Q: What does r²SCAN+rVV10 give for a surface Ru atom (bonded to H and 9 Ru; level with the adsorbate-free surface's top heavy atom) beside intact adsorbed W(NtBu)2(NMe2)2 on clean Ru(0001) (adsorption density 0.63 nm⁻²) (remark: partly dissociated, with a bond stretched by over 18%; at best metastable, as a reacted form is lower)?
A: The interatomic distance between bonded Ru and H atoms is 2.04 Å, the shortest Ru–Ru bond is 2.56 Å and the Ru-Ru bond length (max) is 2.75 Å.